DFT results

Q: What does r²SCAN give for IrB (space group P63/mmc)?
A: The elastic shear modulus is 135 GPa and the E-modulus is 357 GPa.